Simulation summary

According to SevenNet-0 (machine-learned potential), Hg2Mg4S3Se3 in P3m1 (remark: without LO-TO splitting) has a top zone-centre optical mode of 331 cm^-1.
At the GGA-PBEsol level, NaAlSnS4 in I-4 (remark: without LO-TO splitting) shows a top zone-centre optical mode of 455 cm^-1.
According to GGA-PBEsol, B27 titanium monosilicide (strained +1.12% in shear between [100] and [010]) (remark: without LO-TO splitting) has a top zone-centre optical mode of 466 cm^-1.
According to r²SCAN+rVV10, Sn3TeS2Se3 in P3m1 (remark: without LO-TO splitting) has a top zone-centre optical mode of 322 cm^-1.